DFT results

RPBE on rescaled r²SCAN geometries gives the bound P–vacancy pair, with the vacancy on the Hf site, in cubic hafnium(III) nitride (HfN) (Fm3̄m) (P uptake from PH₃ with H₂ evolution, at a site bordered by 1 N, counting the cost of creating the vacancy by moving one Hf to its elemental phase) (remark: not checked against measurements) an E_sol (no ZPE) of 4.89 eV and an energy of solution corrected for zero-point vibrations using r2SCAN frequencies of 4.73 eV. RPBE//rev-vdW-DF2 gives the reaction Ti(N(CH3)2)2Cl2* → Ti(N(CH3)2)Cl2* + N(CH3)2* on Si-terminated C54-TiSi2(111) precovered with 13.9 H per nm² (lateral cell area: 1.36 nm²) (remark: the surface itself rearranges; the layer rearranges into a higher form than its reference, and a lower one may exist; may include a further rebuilding of the surface; getting through the layer probably has a higher barrier; it binds differently on the clean surface) a coverage-induced shift of the transition-state energy from its clean-surface value, both relative to the gas phase of 1.56 eV.